Computed values

amorphous GeSe2, reaction Ge-Se + NH3 → Ge-NH2 + H-Se of one molecule with one Ge-Se bond, mean over 3 typical bonds
functional: rev-vdW-DF2 on r²SCAN+rVV10 geometries
remark: the same calculation in r2SCAN+rVV10 missed its lab check on reaction energies; a learned potential made the glass
ΔEr with respect to the isolated gas molecule and the empty glass host (exothermic if < 0): 0.82 eV